DFT results

PBE0-D3(BJ)//ωB97X-D3(BJ) predicts that the gas-phase dissociative electron attachment e⁻ + AuMe(PH3) → Au(PH3)⁻ + CH3 (remark: not checked against measurements) has a thermochemical threshold energy at 0 K of 1.76 eV.